First-principles data

amorphous mixed oxide of indium, gallium and zinc in the atomic proportions 3:2:1, O atom (bonded to 2 In and 1 Ga; 3.51 Å from the defect) at an O vacancy (charge +2; the missing O was bonded to 2 In, 1 Ga and 1 Zn; nearest metals In at 2.3 Å, In at 2.3 Å, Ga at 2.3 Å, Zn at 2.4 Å and Ga at 3.6 Å)
functional: HSE06 on r2SCAN geometries
remark: such values missed their lab check; a learned potential made the glass; includes a lasting rearrangement of the glass
¹⁷O quadrupolar coupling constant C_Q: 4.85 MHz

amorphous In-Zn oxide (In:Zn = 2:1), Zn atom (bonded to 4 O; 3.52 Å from the defect) at an O vacancy holding one H (charge +1; as H on metal; the missing O was bonded to 4 In; nearest metals In at 2.1 Å, In at 2.2 Å, In at 2.4 Å, In at 2.8 Å and Zn at 3.7 Å)
functional: LAK on r2SCAN geometries
remark: such values missed their lab check; a learned potential made the glass; the structure isn't a minimum in HSE06
⁶⁷Zn quadrupolar coupling constant C_Q: -22.2 MHz

HBr/GaN(10-10) (6.1 molecules nm⁻² adsorbed on the clean surface), 0.99 nm² cell
functional: rev-vdW-DF2//r2SCAN+rVV10
change in the vacuum level from the unmodified surface, with potentials aligned deep in the slab: 1.30 eV

the reaction Ru(cymene)(chd)* → Ru(cyclo[C(CH(CH2)(CH3))CHCHC(CH3)CHCH])(chd)* + H* on Ru(10-15) precovered with 5.9 CO per nm², 1.69 nm² cell, chd: 1,3-cyclohexadiene, cymene: p-cymene
functional: optB88-vdW//rev-vdW-DF2
remark: the same calculation in rev-vdW-DF2 missed its lab check on clean surfaces' barriers
change in transition-state energy from the clean surface, with both energies relative to the gas: 1.45 eV

amorphous GaZnO_x (Ga/Zn = 5/1), O atom (bonded to 2 Ga and 1 Zn; 2.88 Å from the defect) (the higher in coupling of 2 such) at an O vacancy with one H 4.0 Å away (charge +1; as H on metal; the missing O was bonded to 3 Ga; the metals nearest to the vacant site are Ga at 1.7 Å, Ga at 2.1 Å, Ga at 2.4 Å, Ga at 3.0 Å and Ga at 3.4 Å)
functional: LAK on r2SCAN geometries
remark: such values missed their lab check; a learned potential made the glass; includes a lasting rearrangement of the glass
¹⁷O quadrupolar coupling constant C_Q: 5.70 MHz

TaSi2 (space group P6222), C40 structure, in tension along [0001], other stresses relaxed
functional: r2SCAN meta-GGA
remark: past the first instability in r2SCAN
true stress σ at a tensile strain of 17.5%: 37.7 GPa
true stress σ at a tensile strain of 20%: 38.1 GPa
true stress σ at a tensile strain of 22.5%: 37.6 GPa
true stress σ at a tensile strain of 25%: 36.6 GPa

interstitial H near the interface of SiO2 on relaxed Si0.5Ge0.5(001), 8.6 Å into the Si0.5Ge0.5 from interface 1, bonded to 2 Si at charge +1, bonded to 1 Si at charge -1
functional: HSE06 hybrid DFT
remark: one site in one model; a metastable level; this method missed its lab check; includes rebonding
vertical charge transition level above the Si₀.₅Ge₀.₅ VBM (charge -1 → 0): -0.16 eV
ionic relaxation energy in charge state 0 after a vertical transition from charge state -1: 0.25 eV
configuration-coordinate difference ΔQ between the 0 and -1 charge states: 6.6 amu^½ Å

tungsten (110) surface, bare before adsorption, with 3.5 × 10¹⁴ I atoms/cm² adsorbed, 0.85 nm² cell
functional: r2SCAN+rVV10
remark: from a provisional projection
initial-state average ICOHP of the back bonds to W left unbroken, for surface W that gains 1 added I neighbours: -2.60 eV
bond-averaged ICOHP for intact back bonds from surface W with 1 added I to neighboring W, after modification: -2.52 eV

pristine (-111) facet of monoclinic-phase ZrO₂, ordered monolayer of the thiol C6H5F9S (R-SH → RS* + H*, R = 1H,1H,2H,2H-perfluorohexyl, H* on a surface anion), 3.38 molecules per nm², 3 per cell
functional: r2SCAN+rVV10 on rev-vdW-DF2 geometries
remark: not checked against measurements; protons moved, so the layer isn't quite the equation's product
average reaction energy per adsorbate (uncoated surface and gas as reference, negative = favourable): -1.89 eV

cubic La₂O₃ (space group Ia-3, No. 206), Na at an interstitial site
functional: r2SCAN meta-GGA
Bader charge on Na for defect charge state q = +1: 0.83 e

dissociation of adsorbed SiH(CH₃)₃ into adsorbed Si(CH₃)₃ and H on Mo(110) with 2.3 preadsorbed Cp ligands per nm², 1.75 nm² cell
functional: r2SCAN+rVV10//rev-vdW-DF2
remark: the same calculation in rev-vdW-DF2 missed its lab check on clean surfaces' barriers; any barrier to entering the layer is left out
transition-state energy referenced to the vapour-phase reactant: -0.74 eV

ordered Hf₀.₅Zr₀.₅O₂ (space group P2₁, No. 4), Cr at an interstitial site, an ordered alloy, with the pure elements as reservoirs
functional: HSE06 hybrid DFT
remark: a lower state may be missing; a hybrid suits this metal reservoir poorly; not checked against measurements
ΔE_f(q = -1) with the Fermi energy at the VBM: 9.55 eV
ΔE_f(q = -2) with the Fermi energy at the VBM: 14.65 eV